1. ordered In0.25Al0.75P (P-43m), Hf atom occupying an In lattice site, an ordered alloy: r²SCAN Bader charge of the Hf atom in charge state +1 1.96 e
2. amorphous HfF4, top Hf atom (originally bonded to 6 F) carrying 4 C2H5 (the surface has 4 F fewer), 1.39 nm² cell: r2SCAN+rVV10 (remark: one site of one small amorphous model) Bader charge of the Hf atom 2.28 e, Σq_Bader over the ligands -1.96 e, Δz(Hf), outward positive 1.70 angstrom, bond length from the Hf atom to its nearest bonded surface atom 2.09 angstrom, remaining back-bond count of the Hf atom to the surface 1